Computed values

tetragonal HfAgBaLiS₄ (P4̄2c)
functional: PBEsol
formation energy: -1.38 eV per atom

cubic Xe (Im3̄m), shear strain of +1.2% between the [001] and [110] directions
functional: DSH
computed energy gap: 10.28 eV
measured: unstrained Xe (solid, Fm-3m): band gap 9.27 eV

TiMo3 (R-3m), +3% biaxial strain in the (11-20) plane
functional: EAM (force field)
cell volume per atom: 16.6 Å³ per atom

rhombohedral WNb₂HfC₄ (R3m)
functional: PET-OMAD-S (machine-learned potential)
formation energy: -0.55 eV per atom

triclinic CH₃N₃O₂S (P1̄), uniaxially strained by +3% along [001]
functional: HSE06+D3
computed energy gap: 5.83 eV

HfPd3 (Pm-3m)
functional: HSE06
N(E) within ~0.2 eV of EF: 0.120 states/eV per atom

SbSe (Imm2)
functional: r²SCAN+D3(BJ)
maximum first-shell bond length around antimony: 3.147 Å

monoclinic Nb₂VAlO₈ (Cm), ferromagnetic configuration
functional: PBEsol
maximum site-projected spin moment: 1.656 Bohr magnetons

orthorhombic Ni₄YLaSi₄ (Cmmm)
functional: PBEsol
N(E) within ~0.2 eV of EF: 0.697 states/eV per atom
VRH shear modulus G: 68.41 GPa
Young's modulus (Voigt–Reuss–Hill average): 176.5 GPa
Poisson's ratio (Voigt–Reuss–Hill average): 0.290
polycrystalline longitudinal sound velocity: 6.074 km/s
vt (polycrystal): 3.302 km/s

orthorhombic Al₆NiRhCo₄ (Imm2), uniaxially strained by -1% along [001]
functional: PBEsol
cell volume per atom: 11.7 Å³ per atom

tetragonal Al₄In₂CdLa (P4/mmm), uniaxially strained by -1.5% along [110]
functional: HSE12s
N(E) within ~0.2 eV of EF: 0.304 states/eV per atom

rhombohedral Sn₂SiC (R3m)
functional: PET-OMAD-S (machine-learned potential)
cell volume per atom: 19.1 Å³ per atom

tetragonal NiCr₃N (P4̄m2)
functional: HSE06
remark: doubtful: it includes the strain energy of another functional's geometry
formation energy: 0.60 eV per atom

Zn2SnGeN4 (Pmn21), +2.25% biaxial strain in the (010) plane, other dimensions held
functional: PBEsol
electron effective mass: 0.07 m₀

hexagonal AlNb₅C₂ (P6̄m2), constrained to the Zr₅AlC₂ lattice
functional: r2SCAN
N(E) within ~0.2 eV of EF: 0.850 states/eV per atom

rhombohedral IrY₆O₁₂ (R3̄), uniaxially strained by +1.5% along [0001]
functional: PBEsol
magnetization M: 0.16 μ_B/atom

BaSrO4 (C2/m), at 4 GPa
functional: GW (G0W0 from HSE06)
computed direct band gap: 5.247 eV
median optical transition energy: 12.80 eV

tetragonal Mn₃TaZr₂ (P4/mmm), uniaxially strained by +1.6% along [001]
functional: PBEsol
average Poisson strain: -0.389 %

orthorhombic Pb₃SnSc₈N₂ (Amm2)
functional: r²SCAN+SOC
computed energy gap: 0.00 eV

rhombohedral Co₈Zr₃Sc (R3m)
functional: r2SCAN
remark: doubtful: a missing or small moment may come from starting with too little spin, or none
formation energy: -0.16 eV per atom

monoclinic LaScSe₃ (P2₁/m)
functional: PBEsol
ρ: 5.357 g/cm³
⟨dNN⟩: 2.722 Å
unit-cell edge length a: 6.092 Å
lattice parameter b: 4.120 Å
lattice constant c: 10.40 Å
angle β between the conventional lattice vectors a and c: 92.34 degrees

cubic FeKO₃ (Pm3̄m), parallel spins
functional: PBEsol
N(E) within ~0.4 eV of EF: 0.454 states/eV per atom
near-EF spin polarization: -27.19 %
maximum site-projected spin moment: 2.508 Bohr magnetons

hexagonal Ir₆MoMn (P6̄m2), parallel spins
functional: rMS-RPBEl
magnetization M: 0.32 μ_B/atom

tetragonal AgTiSi₂ (P4/nmm), constrained to the HfAgSi₂ lattice
functional: HSE06
N(E) within ~0.2 eV of EF: 0.478 states/eV per atom